| compound | system | functional | remark | smallest bonded Si–Si distance [Å] | Si-Si bond length (max) [Å] | r(Si_surf–O_ads) [Å] |
|---|---|---|---|---|---|---|
| hydrogen-passivated Si(111) surface with one H per outermost Si atom | surface Si atom (bonded to 3 Si, and to O of the adsorbate; level with the adsorbate-free surface's top heavy atom) beside reacted acetone (turned into C3H7O (with H from the slab, on Si)), adsorbate coverage of 0.87 per nm² | r²SCAN+rVV10 | other products may be lower | 2.34 | 2.36 | 1.65 |